With DFT (r2SCAN), we obtain for a Ga atom (bonded to 4 O; 3.81 Å from the defect) at an O vacancy holding one H (charge -1; as H on metal; the missing O was bonded to 2 Ga and 1 Zn; nearest metals Ga at 1.2 Å, Ga at 1.8 Å, Zn at 2.1 Å, Ga at 3.4 Å and Ga at 3.7 Å) in amorphous Ga-Zn-O with Ga:Zn = 1:1 (remark: such values missed their lab check; a learned potential made the glass; metals trap two of the electrons) a quadrupole coupling C_Q of ⁷¹Ga of 14.7 MHz and a field-gradient asymmetry η of 0.19.

Calculations on the removal of one surface atom as SiS(g) on 3.7 S/nm² adsorbed on the initially bare 4H-SiC (11-20) surface (periodic surface cell, 1.07 nm² in area) with rev-vdW-DF2//r²SCAN+rVV10 (remark: not checked against measurements; an upper bound) yield a removal energy (at the easiest site found, with any ligands taken from the surface) of 5.47 eV.